Calculated properties

LAK on r2SCAN geometries predicts that an H atom (neighbours Zn at 1.67 Å (which has 3 O), Zn at 1.67 Å (1 O); nearest O at 2.45 and 2.85 Å) at an O vacancy holding one H (charge -1; as H on metal; the missing O was bonded to 1 In and 2 Zn; nearest metals Zn at 1.2 Å, In at 1.9 Å, Zn at 2.1 Å, Ga at 3.1 Å and Zn at 3.7 Å) in low-density amorphous InGaZnO4 (5.53 g/cm³) (remark: such values missed their lab check, which had only other elements; a learned potential made the glass; metals trap two of the electrons, and in HSE06 such forms are almost never as stable as charge +1; includes a lasting rearrangement of the glass) has a quadrupolar coupling C_Q(²H) of 0.055 MHz and a ηQ of 0.53.